Calculated properties

* GdTlSiS4 (P21), gadolinium-155 Mössbauer spectra: r2SCAN+rVV10 Gd IS (vs. SmPd3 source) 0.56 mm/s, Gd quadrupole interaction eQV_zz 3.21 mm/s, EFG Vzz (Gd) 7.30 ×10²¹ V/m², EFG asymmetry parameter η at the Gd site 0.97